Calculated properties

PBEsol predicts that the (102) surface plane of orthorhombic heptachromium tricarbide (non-spin-polarized) has an electron work function of 4.39 eV.
r2SCAN predicts that the (001) surface plane of Mg$_{4}$(CN$_{2}$)N$_{2}$ in Pnma has a surface energy σ of 1.09 J/m2.
r2SCAN gives the (11$\bar{2}$0) surface plane of Zn$_{2}$AlAsS$_{2}$ in P3m1 an ionization energy of 5.79 eV.
r2SCAN predicts that the (10-11) surface of Fe3GaAl in R-3m has a surface energy σ of 1.80 J/m2.
Experimentally, Sc2O3 (bixbyite, Ia-3) has a band gap of 6.3 eV. HSE06 predicts that Sc2O3 in R-3c has a computed band gap of 6.03 eV.
RPBE predicts that the (112) surface plane of La$_{2}$Ni$_{3}$IrSn$_{4}$ in P4mm (slab: large) has a F adsorption energy (RPBE) of -1.517 eV.
r2SCAN gives the (100) surface plane of A15 Nb$_{3}$Sb an electron work function of 3.76 eV.
r2SCAN predicts that the (110) surface plane of zinc-blende magnesium telluride has a surface energy σ of 0.38 J/m2.
r2SCAN predicts that the (010) surface of Nb4Au in Fmmm has a surface energy σ of 2.08 J/m2.
r2SCAN predicts that the (100) surface plane of Nb$_{21}$S$_{8}$ in I4/m has an electron work function of 3.80 eV.
r2SCAN predicts that TaMoN2 in Pmmn has a magnetic moment per atom of 0.00 μ_B/atom.
HSE06 with spin-orbit coupling where it matters, at 300 K gives InGaN2 in Pmc21 a HSE06 density-of-states hole mass m$_{dh}$ of 1.17 m_0.
r2SCAN predicts that the (103) surface of LiLaCuGe2 in I-4m2 has a non-dissociative NH$_{3}$ adsorption energy with the r2SCAN functional of -0.76 eV.
r2SCAN+rVV10 gives PdTl2As in R3m a bulk modulus of 41 GPa.
r2SCAN predicts that the (10$\bar{1}$) surface plane of Ba$_{8}$Sr$_{7}$Bi$_{8}$PdIn$_{8}$O$_{48}$ in P1 has a surface energy σ of 1.03 J/m2.
HSE06 gives BaAu2SnSe4 in I222 a computed minimum direct band gap of 1.74 eV, a computed E$_{g}$^SOC of 1.58 eV, a density ρ of 6.63 g/cm^3 and an energy relative to the most stable decomposition products of 11 meV atom⁻¹.